DFT results

HSE gives Au2CdZn3AlGaS8 in P1 a calculated smallest direct gap of 2.382 eV.

GGA-PBEsol gives Sn3Si2Ge in Imm2 (-1.5% biaxial strain in the (001) plane) (remark: doubtful: the gap is so narrow that the bands may be crossed or inverted) a calculated smallest direct gap of 0.285 eV.